Mo4Mn2Al3C3 in C2/c was studied in r²SCAN, where its Mo 4d PDOS per atom integrated over occupied states equals 5.2, its mean energy of the filled molybdenum 4d states measured from the Fermi level equals -3.61 eV, its Mn 3d PDOS per atom integrated over occupied states equals 5.6, its mean energy of the filled manganese 3d states measured from the Fermi level equals -2.99 eV, its Al 3p PDOS per atom integrated over occupied states equals 2.2 and its mean energy of the filled aluminum 3p states measured from the Fermi level equals -3.83 eV.
Within r²SCAN, Sr2NiCu3Ge4 in P-4m2 is found to have a Ni 3d PDOS per atom integrated over occupied states of 8.9, a mean energy of the filled nickel 3d states measured from the Fermi level of -1.81 eV, a Cu 3d PDOS per atom integrated over occupied states of 9.7, a mean energy of the filled copper 3d states measured from the Fermi level of -3.43 eV, a Ge 4s PDOS per atom integrated over occupied states of 1.6 and a mean energy of the filled germanium 4s states measured from the Fermi level of -8.58 eV.
Within r²SCAN, NiRhSn4 in P4/mmm is found to have a Ni 3d PDOS per atom integrated over occupied states of 8.9, a mean energy of the filled nickel 3d states measured from the Fermi level of -2.18 eV, a Rh 4d PDOS per atom integrated over occupied states of 8.5, a mean energy of the filled rhodium 4d states measured from the Fermi level of -2.87 eV, a Sn 5s PDOS per atom integrated over occupied states of 1.4 and a mean energy of the filled tin 5s states measured from the Fermi level of -7.85 eV.
Within r²SCAN, Ti2Ta4Si3C3 in C2/c is found to have a C 2p PDOS per atom integrated over occupied states of 3.3 and a mean energy of the filled carbon 2p states measured from the Fermi level of -4.73 eV.
Sr2MgRh4Bi3 in P-4m2 was studied in r²SCAN, where its Rh 4d PDOS per atom integrated over occupied states equals 8.7, its mean energy of the filled rhodium 4d states measured from the Fermi level equals -2.22 eV, its Bi 6s PDOS per atom integrated over occupied states equals 1.7, its mean energy of the filled bismuth 6s states measured from the Fermi level equals -11.63 eV, its Bi 6p PDOS per atom integrated over occupied states equals 3.6 and its mean energy of the filled bismuth 6p states measured from the Fermi level equals -3.55 eV.
Within r²SCAN, Sr3Ir2Ga2 in Pbcm is found to have an Ir 5d PDOS per atom integrated over occupied states of 8.4, a mean energy of the filled iridium 5d states measured from the Fermi level of -2.05 eV, a Ga 4s PDOS per atom integrated over occupied states of 1.5, a mean energy of the filled gallium 4s states measured from the Fermi level of -6.39 eV, a Ga 4p PDOS per atom integrated over occupied states of 2.6 and a mean energy of the filled gallium 4p states measured from the Fermi level of -2.23 eV.
thallium tetrafluoroborate in Pnma was studied in r²SCAN, where its Tl 6s PDOS per atom integrated over occupied states equals 1.9, its occupied Tl 6s band center relative to the valence band maximum equals -0.95 eV, its Tl 6p PDOS per atom integrated over occupied states equals 0.3, its occupied Tl 6p band center relative to the valence band maximum equals -3.38 eV, its B 2p PDOS per atom integrated over occupied states equals 0.8 and its occupied B 2p band center relative to the valence band maximum equals -5.36 eV.
Within r2SCAN+rVV10, C18H16BrNO2 in P-1 is found to have a C 2p PDOS per atom integrated over occupied states of 2.8, an occupied C 2p band center relative to the valence band maximum of -4.78 eV, a H 1s PDOS per atom integrated over occupied states of 0.6, an occupied H 1s band center relative to the valence band maximum of -5.96 eV, an O 2p PDOS per atom integrated over occupied states of 4.7 and an occupied O 2p band center relative to the valence band maximum of -2.89 eV.
CrHf3Se6 in R-3 was studied in r²SCAN, where its Cr 3d PDOS per atom integrated over occupied states equals 4.9, its mean energy of the filled chromium 3d states measured from the Fermi level equals -1.90 eV, its Hf 5d PDOS per atom integrated over occupied states equals 2.8, its Se 4p PDOS per atom integrated over occupied states equals 4.6 and its mean energy of the filled selenium 4p states measured from the Fermi level equals -4.11 eV.
SrCu4Zn4 in I4/m was studied in r²SCAN, where its Cu 3d PDOS per atom integrated over occupied states equals 9.8, its mean energy of the filled copper 3d states measured from the Fermi level equals -3.17 eV, its Zn 3d PDOS per atom integrated over occupied states equals 10 and its mean energy of the filled zinc 3d states measured from the Fermi level equals -7.48 eV.
Within r²SCAN, Sc6Mg5Ge in Cmmm is found to have a Sc 3d PDOS per atom integrated over occupied states of 2.1, a mean energy of the filled scandium 3d states measured from the Fermi level of -1.10 eV, a Ge 4s PDOS per atom integrated over occupied states of 1.5, a mean energy of the filled germanium 4s states measured from the Fermi level of -8.78 eV, a Ge 4p PDOS per atom integrated over occupied states of 3.6 and a mean energy of the filled germanium 4p states measured from the Fermi level of -2.70 eV.
Within r²SCAN, Mg2NiGa8 in P4/mmm is found to have a Ni 3d PDOS per atom integrated over occupied states of 8.9, a mean energy of the filled nickel 3d states measured from the Fermi level of -2.52 eV, a Ga 4s PDOS per atom integrated over occupied states of 1.2, a mean energy of the filled gallium 4s states measured from the Fermi level of -6.15 eV, a Ga 4p PDOS per atom integrated over occupied states of 2.2 and a mean energy of the filled gallium 4p states measured from the Fermi level of -4.08 eV.